Calculated properties

According to RPBE//r2SCAN+rVV10, the reaction OH* + CF3COOH → O2CCF3* + H2O (surface group's replacement) on hydroxylated wurtzite ZnO(0001), with 5.6 bridging OH per nm² (1.08 nm² cell) (remark: not checked against measurements; no saddle was found; the polar slab has an unscreened field; the product isn't quite the equation's) has a ΔE‡_overall, largest rise from any state to a subsequent one, desorption step included of 0.52 eV.
At the r2SCAN+rVV10 level, w-GaN:Sc with Sc at 41.7% of cation sites ((0001) film, -1% biaxial strain, Ga28Sc20N48 SQS cell, homogeneous polarization switching via the h-BN-like structure) (remark: this method missed its lab check; real films switch at far lower fields) shows an E_c (intrinsic, max. path slope, forward) of 25.0 MV/cm and an intrinsic E_c from the steepest slope of the path (backward) of 24.9 MV/cm.
According to LAK on r2SCAN geometries, an O atom (bonded to 1 Ga and 2 Zn; 2.88 Å from the defect) at an O vacancy holding two H (charge 0; as two H on metals; the missing O was bonded to 2 Ga and 2 Zn; nearest metals Ga at 1.9 Å, Zn at 2.3 Å, Zn at 2.7 Å, Zn at 3.0 Å and Ga at 3.0 Å) in a-Ga-Zn-O (cation ratio Ga:Zn = 1:1) (remark: such values missed their lab check; a learned potential made the glass) has a ¹⁷O quadrupole coupling C_Q (eQV_zz/h) of 4.18 MHz.
At the optB88-vdW//rev-vdW-DF2 level, Ti(NH)F2* on N/Ti-terminated TiN(100) (remark: the same calculation in rev-vdW-DF2 missed its lab check) shows an E_form using solid Ti and HF, NH3 and H2 gases as references of -5.22 eV.
According to PBEsol ΔSCF on r2SCAN+rVV10 geometries, an N atom (bonded to 2 C and Si) of intact adsorbed SiH2(NMe2)2 on bare NiSi(010), in the setting Pnma, whose b is the shortest axis (coverage 0.89 per nm²) (remark: its lab check passed, but had no case like this; the thin slab distorts; the surface is metastable, as it has a lower form; the hole is probably overscreened in this small cell) has a N 1s core-level binding energy (CLBE, Fermi-level reference, aligned to one measured peak) of 399.27 eV.
According to ωB97M-V//ωB97X-D3(BJ), the gas-phase ion-pair formation e⁻ + WO → W⁺ + O⁻ + e⁻ (remark: not checked against measurements; includes a large, rough spin-orbit shift; a ground state's spin is unsure) has a thermochemical threshold E_th(0 K) of 13.42 eV.
At the r2SCAN-D4/SMD//B3LYP-D4 level, the aqueous cleavage of the In-O bond of In(OH)2(H2O)-OGa(OH)2(H2O) (a cluster model of an oxide of In, Ga, Zn or Sn, such as IGZO or ITO) by H3PO4 (3 further explicit waters, etchant at 1 mol/L, a path on which the metal first binds the new group) (remark: this method missed its lab check; the change with temperature is unreliable; the metal has fewer neighbors than in many solids, so may react far more easily than its film; the metal may hold too few waters; ωB97M-V's barriers on metals are below measured ones; forms with a further bridge, which can be much lower, were left out) shows a common logarithm of the transition-state theory (TST) rate per bond per second in 1 molar etchant at 80 °C of 6.5 and a common logarithm of the transition-state theory (TST) rate per bond per second in 1 molar etchant at 160 °C of 7.7.
At the PBEsol level, polar orthorhombic (Pca21) HfO2 with Y on 3.12% of the cation sites, Gd on 3.12% of the cation sites and compensating vacancies on 1.56% of the O sites (stress-free, one quasi-random Hf30YGdO63 cell) (remark: not checked against measurements) shows a ⟨ε_∞⟩ of 5.08.
According to HSE06, BaPd2Sb2 (P4/nmm, no. 129) (geometry optimized at the r²SCAN level) has a ⟨v_F⟩ of 6.72 ×10⁵ m/s.
According to HSE06 on r2SCAN+rVV10 geometries, polar Pca2₁ Hf0.5Zr0.5O2 containing Ba on 3.12% of cation sites together with compensating O-site vacancies on 1.56% of O sites ((001) film, biaxial strain ε = +1%, one quasi-random cation arrangement in a Zr16Hf15BaO63 cell) (remark: not checked against measurements) has a calculated band gap (counting any defect levels) of 5.32 eV.
According to transition-state theory on ωB97M-V//r2SCAN+rVV10, the reaction O-H* + Ru(cymene)(chd) → O-Ru(cymene)(chd·H)* (Ru(cymene)(chd) = (1,3-cyclohexadiene)(p-cymene)ruthenium) at a full inhibitor layer of (dimethylamino)trimethylsilane (bound by SiMe3(NMe2) + H* → SiC3H9* + C2H7N; 2.8 per nm²), less one molecule per cell, on amorphous SiO2 with 4.1 OH per nm² (1.45 nm² cell, gas at 10 Pa) (remark: not checked against measurements; an unconfirmed saddle; one patch of a glass that a learned potential made; the product can fall back, so it assumes a further step that takes 1 s; the slab has a lower form; with estimated vibrations) has a log10 of the net rate per site in s⁻¹ at 150 °C, for this reaction in the absence of competing ones of -13.1, a log10 of the net rate per site in s⁻¹ at 250 °C, for this reaction in the absence of competing ones of -13.7 and a log10 of the net rate per site in s⁻¹ at 350 °C, for this reaction in the absence of competing ones of -14.1.
According to optB88-vdW//r2SCAN+rVV10, the reaction C4H7O2* + H* → nPrCOOH at a full inhibitor layer of butanoic acid (bound by nPrCOOH + OH* → C4H7O2* + H2O; 4.5 per nm²) on amorphous Al2O3 surface bearing 7.2 OH groups per nm² (1.11 nm² supercell) (remark: r2SCAN+rVV10 missed its lab check on layers' densities and losses; one patch of a glass that a learned potential made; the slab has a lower form) has an activation energy of 1.26 eV and a reaction energy ΔE, products in the adsorbed state of 0.99 eV.
According to r2SCAN+rVV10, a surface Mo atom (bonded to 10 Mo, and to Cl of the adsorbate; level with the adsorbate-free surface's top heavy atom; one of 3 alike) beside reacted HCl (split into Cl (on Mo) and H (on Mo)) on bare Mo(110) (coverage 0.89 per nm²) (remark: other products may be lower) has a length of the shortest molybdenum–molybdenum bond of 2.66 Å, a longest Mo-Mo bond distance of 3.15 Å and a molybdenum–chlorine bond distance to the adsorbate of 2.56 Å.
At the HSE06-D3(BJ)//r2SCAN+rVV10 level, the reaction Ga* + F* + SiBr4(g) → GaBr* + SiFBr3(g) at a top Ga atom (originally bonded to 3 F and 2 O) on (010) surface of fluorinated β-Ga2O3, 11.6 F atoms/nm² (1.37 nm² surface cell) (remark: not checked against measurements; the surface is metastable, as it has a lower form) shows a ΔE_uptake of the ligand of -1.19 eV.
According to optB88-vdW//rev-vdW-DF2, the H-transfer step from adsorbed CH3N(CH2)CH3 to the Pt(111) surface, CH3N(CH2)CH3* → CH3N(CH2)CH2* + H* (remark: the same calculation in rev-vdW-DF2 missed its lab check) has an E_TS − E_IS, with the adsorbed reactant as initial state of 0.70 eV.
According to HSE06 on r2SCAN geometries, an O atom (bonded to 3 Ga at 1.83 to 2.08 Å) in amorphous In-Ga oxide (In:Ga = 1:2) (defect-free, quenched sample 2) (remark: such values missed their lab check; a learned potential made the glass) has a ¹⁷O quadrupole coupling C_Q (eQV_zz/h) of 4.10 MHz.
At the r2SCAN+rVV10 level, V_O defect in the interface region of a-SiO2 on a-InGaZnO4, interface model 2 (5.4 Å into the amorphous SiO2 from interface 1, total charge 0, reaction: Si-Si + a free H atom → Si• + H-Si, or a bridge of H) (remark: one path at one site in one model; not checked against measurements) shows an energy of the final state relative to the neutral site alone and a free H atom of -1.12 eV.
At the r2SCAN level, Pca2₁ ZrO2 with 12.5% Ce on the cation sites ((111) film, biaxial strain ε = 0%, one quasi-random cation arrangement in a Zr28Ce4O64 cell) (remark: not checked against measurements) shows a mean static k value at fixed strain of 28.9, an out-of-plane static relative permittivity of the film, strain-clamped of 28.8, a ⟨ε_∞⟩ of 5.29, a static dielectric constant along the long a axis at fixed strain of 23.9, a low-frequency dielectric constant along [010], clamped cell of 30.3 and a static dielectric constant along the polar c axis at fixed strain of 32.5.
At the PBEsol ΔSCF on HSE06 geometries level, an O atom (bonded to 3 Zn at 1.95 to 2.13 Å and 1 In at 2.18 Å; 5.5 Å into the amorphous InGaZn4O7 from the interface) in a stack of bilayer of a-HfO2 on top of a-InGaZn4O7 (remark: atoms' shifts narrowly missed their lab check; one small model of the interface) shows an O 1s XPS peak shift towards higher binding energy from the average position inside the amorphous InGaZn4O7 of 0.05 eV, an O 1s XPS shift (initial-state part, referenced to the average peak position inside the amorphous InGaZn4O7 film) of 0.09 eV and a final-state contribution to the O 1s core-level shift relative to the mean line inside the amorphous InGaZn4O7 of -0.04 eV.
At the PBEsol level, layered hexagonal AlN co-doped with 4.17 cat% Ca and 2.08 cat% V, held flat (unstressed, disorder represented by a single Al45Ca2VN48 quasirandom cell) (remark: not checked against measurements) shows an energy above the wurtzite phase of 164.0 meV per formula unit.
According to r2SCAN + Landauer transport, the Σ77 (8-23)[11-2] symmetric tilt grain boundary in CsCl-type NiAl (remark: this method missed its lab check on pure metals' clean boundaries) has a RA product of 0.549 fΩ m², an average probability of electron reflection of 35.8 % and a Landauer conductance per unit area of 0.6518 ×10¹⁵ S/m².
According to r2SCAN+rVV10, EtI adsorbed on bare Co(0001) (coverage 1.19 per nm², intact) (remark: this method missed its lab check; at best metastable, as a reacted form is lower in r2SCAN+rVV10) has an adsorption energy, defined as E(adsorbate/surface) − E(surface) − E(free adsorbate) of -1.21 eV.
According to ωB97M-V//ωB97X-D3(BJ), the gas-phase dissociation ZnCl2(NHMe2)⁺ (in loosely held pieces) → ZnCl2⁺ + HNMe2 (remark: not checked against measurements) has an energy of dissociation at 0 K of 3.90 eV.
At the a collision-limit estimate on CCSD(T)//PBE0-D3(BJ) level, the gas-phase reaction ZrF4(SMe2) → ZrF4 + Me2S (remark: not checked against measurements) shows a log10 of an upper bound on the high-pressure rate constant in s⁻¹ at 200 °C of 9.6, a log10 of an upper bound on the high-pressure rate constant in s⁻¹ at 300 °C of 11.0 and a log10 of an upper bound on the high-pressure rate constant in s⁻¹ at 400 °C of 11.9.
According to HSE06, the hafnium vacancy in ferroelectric orthorhombic HfO2 (charge -1, spin 1/2, about C1 symmetry, nucleus: Hf with 7 O at 2.05 to 2.31 Å, 4.16 Å from the atom with the most spin) (remark: the state is in doubt; the electron may be partly the host's own; the isotropic part lacks core polarization) has a ¹⁷⁷Hf Fermi contact hyperfine interaction of 0.88 MHz and a dipolar ¹⁷⁷Hf hyperfine coupling constant T (A∥ = a_iso + 2T) of 0.17 MHz.
At the r2SCAN-D4//ωB97X-D3(BJ) level, the electron-attachment-induced fragmentation of vapor-phase AlH2(NH2) into AlH(NH2)⁻ and neutral H (remark: not checked against measurements) shows a thermochemical threshold E_th(0 K) of 2.67 eV.
At the r2SCAN level, a Ga atom (bonded to 4 O; 3.03 Å from the defect) at an O vacancy holding two H (charge 0; as two H on metals; the missing O was bonded to 2 In and 1 Ga; nearest metals Ga at 1.8 Å, In at 2.3 Å, In at 2.4 Å, Ga at 3.2 Å and Ga at 3.4 Å) in low-density amorphous structure of InGaZnO4 at 5.24 grams per cubic centimetre (remark: not checked against measurements; a learned potential made the glass; with the core hole its sign may differ) shows an initial-state Ga 1s core-level binding energy shift relative to the Ga average in the defect-free film of 0.14 eV and an initial-state contribution to the Ga 1s binding energy shift, referenced to the same atom with no defect present of 0.22 eV.
According to PBEsol, CoSi2 (Fm-3m, no. 225) (fluorite structure, equibiaxial tensile strain in the (100) plane, relaxed along the plane normal) has a true stress averaged over the two in-plane directions at ε_biax = 12% of 24.5 GPa.
At the r2SCAN level, w-GaN:B with B at 8.33% of cation sites ((0001) film, +2% biaxial strain, Ga44B4N48 SQS cell, homogeneous polarization switching via the h-BN-like structure) (remark: not checked against measurements) shows a switching barrier E_b of 409.8 meV per formula unit and an energy offset of the reversed-polarization state from the starting state, without dopant migration of -0.1 meV per formula unit.
At the PBEsol on rescaled r2SCAN geometries level, a free-standing 0.76 nm thick (100) film of Rh (Fm-3m) (4 atomic layers, with 6.9 F atoms/nm² adsorbed in an ordered layer on the top face, 300 K, current along [001]) (remark: not checked against measurements; functionals differ widely on its moments) shows a ballistic conductance divided by width (G_b/W) of 15.2 G₀/nm, a ballistic conductance per unit area of 1.55 ×10¹⁵ S/m², a specific ballistic conductance (G/A) divided by its bulk value of 0.649, a σ/σ_bulk in the constant relaxation time approximation with τ = τ_bulk of 0.374 and a ballistic conductance normalised by that of the bare film for the same transport direction of 0.614.
According to PBE0-D3(BJ)//ωB97X-D3(BJ), the gas-phase dissociative electron attachment e⁻ + SiH3(vinyl) → SiH3 + C2H3⁻ (remark: not checked against measurements) has a thermochemical threshold E_th(0 K) of 3.41 eV.
At the transition-state theory on rev-vdW-DF2//r2SCAN+rVV10 (no better than guessing on published processes) level, the initial uptake of MoO2Cl2 after the inhibitor 3-hexyne (100 Pa; a layer with a one-molecule gap in each cell wherever it stays) on clean W(110) vs. amorphous HfO2 with 6.7 OH/nm² (precursor partial pressure 10 Pa) (remark: this method missed its lab check on sticking probabilities; first steps on ideal surfaces, not a film's selectivity; one patch of a glass that a learned potential made; this approach missed its lab check on selectivity; uptake on W(110) may be too high) shows a lg of the substrate-to-substrate uptake rate ratio, W(110) divided by HfO2, T = 250 °C of 0.0, a lg of the substrate-to-substrate uptake rate ratio, W(110) divided by HfO2, T = 400 °C of 0.1 and a lg of the substrate-to-substrate uptake rate ratio, W(110) divided by HfO2, T = 550 °C of 0.4.